{"formula": "fergusonite lutetium orthoniobate", "sg": "C2/c", "case": "N substitutional on O, 8f site at (0.25, 0.03, 0.79), most favorable growth conditions for the defect", "xc": "r2SCAN with HSE06 band edges", "formation energy with Fermi level at valence band top (charge +3) [eV]": -2.08, "formation energy with Fermi level at valence band top (charge +2) [eV]": -0.92, "formation energy with Fermi level at valence band top (charge 0) [eV]": 2.73, "formation energy with Fermi level at valence band top (charge -1) [eV]": 4.53}
{"formula": "monoclinic bismuth tungsten oxide(20-1) surface", "sg": "C2/m", "case": "top layer 2 O, then O, from the bulk band edges", "xc": "HSE", "electron affinity [eV]": 4.11}
{"formula": "zinc blende carborundum", "case": "Ni substitutional on Si", "xc": "r2SCAN with HSE06 band edges", "emission width at 300 K (electron capture at charge +1) [eV]": 0.36}
{"formula": "CaSnO3", "sg": "Pnma", "case": "Al on Sn's site", "xc": "r2SCAN with HSE06 band edges", "unpaired electrons (charge +3)": 0.00, "unpaired electrons (charge +2)": 1, "unpaired electrons (charge 0)": 1, "unpaired electrons (charge -1)": 0.00}
{"formula": "argyrodite (Ag₈GeS₆)", "case": "Fe substitutional on Ge", "xc": "HSE", "transition level above valence band (0/-1) [eV]": 0.24, "transition level below conduction band (0/-1) [eV]": 1.29}
{"formula": "orthorhombic TiSn₃O₈", "sg": "Immm", "case": "Al substitutional on Sn, crystallographic site 2b, atomic coordinates (0, 0.5, 0.5)", "xc": "r2SCAN with HSE06 band edges", "unpaired electrons (charge +1)": 0.00, "unpaired electrons (charge 0)": 1, "unpaired electrons (charge -1)": 0.00}
{"formula": "Sr₂V₀.₃₇₅Sn₀.₆₂₅O₄", "sg": "I4/mmm", "case": "random solid solution", "xc": "r2SCAN+U", "volume [Å³ per atom]": 14.3}
{"formula": "LiBH4·H2O", "sg": "P21/c", "case": "(001) surface, ending in O over H", "xc": "r2SCAN+rVV10", "surface energy [J/m²]": 0.21}
{"formula": "monoclinic ordered CuAlTe₁.₅S₀.₅", "sg": "C2", "case": "self-trapped hole polaron", "xc": "r2SCAN+rVV10", "remark": "no self-trapped carrier was found", "trapping energy [eV]": 0.00}
{"formula": "Rb2Cu2TiS4", "sg": "P42/mcm", "case": "F on S's site, in the growth that favours it most", "xc": "r2SCAN with HSE06 band edges", "remark": "further charges may be stable", "formation energy with Fermi level in mid gap [eV]": 1.29}
{"formula": "tetragonal Pm₂Ni₃OsGe₄", "sg": "P-4m2", "xc": "r²SCAN", "remark": "4f levels left out", "theoretical band gap [eV]": 0.00}
{"formula": "monoclinic HfO2", "sg": "P21/c", "case": "Mg on Hf's site, in the growth that favours it most", "xc": "r2SCAN with HSE06 band edges", "remark": "further charges may be stable", "formation energy with Fermi level at valence band top (charge 0) [eV]": 3.52, "formation energy with Fermi level at valence band top (charge -1) [eV]": 4.42, "formation energy with Fermi level at valence band top (charge -2) [eV]": 5.74}
{"formula": "monoclinic CrNbSe₅(100) surface", "sg": "P2₁/m", "case": "top layer Se, then Se and Se", "xc": "r2SCAN+rVV10", "outer atoms move out from slab middle (Se) [Å]": -0.06}
{"formula": "rutile titanium(IV) oxide", "sg": "P4₂/mnm", "case": "interstitial Al atom", "xc": "r2SCAN with HSE06 band edges", "remark": "further charges may be stable", "unpaired electrons (charge +3)": 0.00, "unpaired electrons (charge +2)": 1}
{"formula": "orthorhombic hafnium triselenide(110) surface", "sg": "Cmcm", "case": "top layer Se, then Se and Hf, from the bulk band edges", "xc": "r2SCAN+rVV10", "ionization potential [eV]": 5.13}
{"formula": "monoclinic LiGeTaO₅(11-2) surface", "sg": "C2/c", "case": "top layer O, then O and Li, from the bulk band edges", "xc": "r²SCAN", "electron affinity [eV]": 3.56}
{"formula": "hexagonal BaPd₃Sn₂(11-21) surface", "sg": "P6mm", "case": "top layer Pd, then Pd₂Sn₂", "xc": "r²SCAN", "work function [eV]": 4.05}
{"formula": "zircon-type scandium orthoarsenate", "sg": "I4₁/amd", "case": "Sc vacancy, at the chemical potential limit most favorable to the defect", "xc": "r2SCAN with HSE06 band edges", "remark": "further charges may be stable", "formation energy with Fermi level in mid gap [eV]": 3.36}
{"formula": "orthorhombic ordered Hg₀.₅Zn₀.₅Se", "sg": "Pna2₁", "case": "Hg self-interstitial", "xc": "r2SCAN+rVV10 with HSE06 band edges", "remark": "further charges may be stable", "zero phonon line (hole capture at charge +1) [eV]": 0.78, "relaxation energy (hole capture at charge +1) [eV]": 0.35, "mean phonon energy (hole capture at charge +1) [meV]": 17, "lower bound on the Huang Rhys factor (hole capture at charge +1)": 20.6, "classical barrier to nonradiative capture (hole capture at charge +1) [eV]": 0.13, "emission peak if radiative (hole capture at charge +1) [eV]": 0.43}
{"formula": "monoclinic ErMoO₄F", "sg": "P2₁/c", "case": "Dy substitutional on Er, at the chemical potential limit most favorable to the defect", "xc": "r2SCAN with HSE06 band edges", "formation energy with Fermi level at valence band top (charge 0) [eV]": -0.01}
{"formula": "shandite-type Co₃InSnS₂", "case": "P substitutional on S, at the chemical potential limit most favorable to the defect", "xc": "r2SCAN with HSE06 band edges", "formation energy with Fermi level at valence band top (charge 0) [eV]": 1.31, "formation energy with Fermi level at valence band top (charge -1) [eV]": 1.31}
{"formula": "SnF2", "sg": "C2/m", "xc": "r2SCAN+rVV10", "theoretical layer band gap [eV]": 4.75, "theoretical layer least direct gap [eV]": 4.83, "theoretical layer band gap with spin-orbit coupling [eV]": 4.73}
{"formula": "CsCu2Br3", "sg": "Cmcm", "case": "(010) surface, ending in half a plane of Cu over 2 Br, from the bulk band edges", "xc": "r2SCAN+rVV10", "electron affinity [eV]": 3.27}
{"formula": "cubic scandium(III) oxide", "case": "Zr-vacancy pair (Zr_{Sc}–V_{O})", "xc": "r²SCAN", "binding energy (positive if they attract) (Zr_Sc(+1) + v_O(+2) → Zr_Sc–v_O(+3)) [eV]": -0.83, "binding energy (positive if they attract) (Zr_Sc(+1) + v_O(+1) → Zr_Sc–v_O(+2)) [eV]": -0.42, "binding energy (positive if they attract) (Zr_Sc(+1) + v_O(0) → Zr_Sc–v_O(+1)) [eV]": 0.11, "binding energy (positive if they attract) (Zr_Sc(0) + v_O(0) → Zr_Sc–v_O(0)) [eV]": 0.47, "binding energy (positive if they attract) (Zr_Sc(-1) + v_O(0) → Zr_Sc–v_O(-1)) [eV]": 0.42, "binding energy (positive if they attract) (Zr_Sc(-1) + v_O(-1) → Zr_Sc–v_O(-2)) [eV]": 0.24}
{"formula": "zeta-niobia", "case": "Mo substitutional on Nb", "xc": "HSE", "emission width at 300 K (hole capture at charge 0) [eV]": 0.70}
{"formula": "VNiP", "sg": "Pnma", "case": "(110) surface, ending in P over Ni", "xc": "r²SCAN", "tensile surface stress averaged over directions [N/m]": 1.9}
{"formula": "monoclinic Sb₄(P₂Se₆)₃(10-4) surface", "sg": "P2₁/c", "case": "top layer Se, then Se and Se, from the bulk band edges", "xc": "HSE", "electron affinity [eV]": 4.09}
{"formula": "Mn₀.₇₃₃Sc₀.₂₆₇Ni", "sg": "Pm-3m", "case": "random solid solution", "xc": "r²SCAN", "volume [Å³ per atom]": 13.2}
{"formula": "alpha-uranyl dihydroxide(001) surface", "case": "top layer OH, then O", "xc": "r2SCAN+rVV10", "surface energy [J/m²]": 0.59}
{"formula": "AgPtF5", "sg": "C2/c", "case": "(11-1) surface, ending in Ag over F, from the bulk band edges", "xc": "HSE", "electron affinity [eV]": 5.87}
{"formula": "KCdSb", "sg": "P4/nmm", "case": "Sb vacancy, in the growth that favours it most", "xc": "r2SCAN+rVV10 with HSE06 band edges", "remark": "further charges may be stable", "formation energy with Fermi level at valence band top (charge +3) [eV]": 1.77, "formation energy with Fermi level at valence band top (charge +2) [eV]": 1.42, "formation energy with Fermi level at valence band top (charge +1) [eV]": 0.97, "formation energy with Fermi level at valence band top (charge 0) [eV]": 1.33}
{"formula": "orthorhombic Ca₂Al₂Hf₂O₉", "sg": "Pbcn", "case": "Li substitutional on Ca", "xc": "r2SCAN with HSE06 band edges", "remark": "further charges may be stable", "emission width at 300 K (electron capture at charge 0) [eV]": 0.76}